Simulation summary

AlScTiZr (P4/nmm) / MACE-MPA-0 (machine-learned potential) (remark: without LO-TO splitting) / highest-frequency Γ mode without LO–TO splitting 236 1/cm
Ti2Cr2C3N (R-3m) / PBEsol (remark: without LO-TO splitting) / highest-frequency Γ mode without LO–TO splitting 715 1/cm
IO2PbSb (Cmcm) / MACE-MPA-0 (machine-learned potential) (remark: without LO-TO splitting) / highest-frequency Γ mode without LO–TO splitting 516 1/cm
CaRhZn (Pnma) / PBEsol (remark: without LO-TO splitting) / highest-frequency Γ mode without LO–TO splitting 223 1/cm
Ni2P2Ta (P-3m1) / PBEsol (remark: without LO-TO splitting) / highest-frequency Γ mode without LO–TO splitting 420 1/cm
Al3PdRh2Zr3 (P-62m) / MACE-MPA-0 (machine-learned potential) (remark: without LO-TO splitting) / highest-frequency Γ mode without LO–TO splitting 305 1/cm
AgAuCa6 (I4/mmm) / PBEsol (remark: without LO-TO splitting) / highest-frequency Γ mode without LO–TO splitting 185 1/cm
F6NiRh (P312) / MACE-MPA-0 (machine-learned potential) (remark: without LO-TO splitting) / highest-frequency Γ mode without LO–TO splitting 544 1/cm
Hg4Se2Te3Zn (R3m) / PBEsol (remark: without LO-TO splitting) / highest-frequency Γ mode without LO–TO splitting 175 1/cm
Co4MnPd (P2/m) / SevenNet-l3i5 (machine-learned potential) (remark: without LO-TO splitting) / highest-frequency Γ mode without LO–TO splitting 302 1/cm
Au2IrMg3 (P4/mmm) / PBEsol (remark: without LO-TO splitting) / highest-frequency Γ mode without LO–TO splitting 322 1/cm
AgCuIn2Te4 (I-42m) / PET-OMat-S (machine-learned potential) (remark: without LO-TO splitting) / highest-frequency Γ mode without LO–TO splitting 164 1/cm
MgPdRhZn (F-43m) / PET-OMAD-S (machine-learned potential) (remark: without LO-TO splitting) / highest-frequency Γ mode without LO–TO splitting 304 1/cm
Al5LaY4 (P4/mmm) / PET-OMat-S (machine-learned potential) (remark: without LO-TO splitting) / highest-frequency Γ mode without LO–TO splitting 227 1/cm
AlCo3Hf2 (P6_3/mmc) / r2SCAN (remark: without LO-TO splitting) / highest-frequency Γ mode without LO–TO splitting 407 1/cm
InPd4Sc2Y (R-3m) / PBEsol (remark: without LO-TO splitting) / highest-frequency Γ mode without LO–TO splitting 210 1/cm
AlMgNiPt (F-43m) / EAM (force field) (remark: without LO-TO splitting) / highest-frequency Γ mode without LO–TO splitting 329 1/cm
O8Sr2Zr3 (C2/m) / rigid-ion Morse (force field) (remark: without LO-TO splitting) / highest-frequency Γ mode without LO–TO splitting 760 1/cm
N5Sc4Zr (Immm) / PET-MAD-S 1.6 (machine-learned potential) (remark: without LO-TO splitting) / highest-frequency Γ mode without LO–TO splitting 581 1/cm
InSe4Y5 (I4/m) / PET-OMat-S (machine-learned potential) (remark: without LO-TO splitting) / highest-frequency Γ mode without LO–TO splitting 203 1/cm
CuHf3 (P4/mmm) / PBEsol (remark: without LO-TO splitting) / highest-frequency Γ mode without LO–TO splitting 161 1/cm
Ru2V3W (Cmmm) / PET-OMat-S (machine-learned potential) (remark: without LO-TO splitting) / highest-frequency Γ mode without LO–TO splitting 313 1/cm
Hf4CoBi2 (I4/mcm) / PET-OMat-S (machine-learned potential) (remark: without LO-TO splitting) / highest-frequency Γ mode without LO–TO splitting 262 1/cm
CdPb3S4 (Imm2) / optB88-vdW (remark: without LO-TO splitting) / highest-frequency Γ mode without LO–TO splitting 240 1/cm